Computed values

rev-vdW-DF2 gives AlH(CH$_3$)$_2$(ads) on θ-CuAl$_2$(001) (Al-term., 6.8 I/nm² preadsorbed) (cell cross-section 1.46 nm^2) (remark: the surface itself rearranges; an adsorbed state may be short-lived) a nearest surface Al distance from adsorbate H of 1.69 Å, a maximum Al–C bond distance in the adsorbate of 1.97 Å and an Al–H bond distance in the adsorbate of 1.74 Å.